DFT results

| Formula | Symmetry | Case | Theory | Result |
|---|---|---|---|---|
| V3Rh2Pt3 | Pm | - | GGA-PBEsol | electronic density of states near the Fermi level (within about 0.4 eV) 0.981 states/eV per atom; energy relative to the composition-weighted average of V3Rh5 and V3Pt5 in their Amm2 forms -36.82 meV atom⁻¹ |
| As2Ba5 | P-1 | neutral Ba monovacancy (VBa) (4-fold site), As-rich limit, 28-atom supercell | GGA-PBEsol | formation energy 0.12 eV |